Calculated properties

Within detailed balance with unit sticking on r2SCAN+rVV10//rev-vdW-DF2, MoO₂Br₂ on the Mo/Si-terminated (110) surface of tetragonal MoSi₂ (remark: the same calculation in rev-vdW-DF2 missed its lab check on binding energies) is found to have a common logarithm of the desorption rate coefficient k_des in s⁻¹ at 200 °C of -25.5, a common logarithm of the desorption rate coefficient k_des in s⁻¹ at 300 °C of -17.8 and a common logarithm of the desorption rate coefficient k_des in s⁻¹ at 400 °C of -12.5.